Simulation summary

Task: estimate the DFT (PBEsol) result for cubic MgAg<sub>4</sub>Sn (No. 216) (lattice parameters set to MgCu<sub>4</sub>Sn values) (remark: without LO-TO splitting).
Answer: highest Γ-point phonon frequency 472 cm-1

Task: estimate the r2SCAN meta-GGA result for orthorhombic LaPtC<sub>2</sub> (No. 38).
Answer: ΔE<sub>f</sub> -0.42 eV/atom

Q: What does DFT-LDA give for ZrNiGe2 (P4/nmm)?
A: The theoretical energy band gap is 0.00 eV.

Task: estimate the HSE06 hybrid DFT result for triclinic CsSnGaF<sub>6</sub> (No. 1) (-2.4% uniaxial deformation along [001]) (remark: doubtful: this method may have relaxed the cell to another structure than the given one).
Answer: lowest optical phonon frequency at Γ (imaginary shown as negative) 18.05 cm-1

Q: What does rev-vdW-DF2 give for tetragonal PbGe<sub>4</sub>SeTe<sub>4</sub> (No. 139)?
A: The mean atomic volume is 28.4 Å^3/atom.

Task: estimate the rVV10 result for tetragonal Ba<sub>2</sub>MnO<sub>2</sub>Cl<sub>2</sub> (No. 139) (remark: not the ground state).
Answer: lowest optical phonon frequency at Γ (imaginary shown as negative) 70.30 cm-1

Q: What does HSE06 hybrid DFT give for monoclinic Li<sub>2</sub>Al<sub>2</sub>TeSe<sub>3</sub> (No. 5)?
A: The theoretical energy band gap is 3.53 eV.

Task: estimate the MS-PBEl result for tetragonal BaRhCoP<sub>2</sub> (No. 119).
Answer: electronic density of states near the Fermi level (within about 0.2 eV) 0.634 states/eV per atom